Q: What does DFT-PBEsol give for the (102) surface of CaLaAg2O4 in P4/mmm, no. 123 (remark: perhaps lowered by a distortion)?
A: The specific surface energy is 0.42 J/m².

Task: estimate the r2SCAN+rVV10 result for the (112) surface of CSe2 in I-42d, no. 122 (remark: may be polar).
Answer: specific surface energy 0.30 J/m²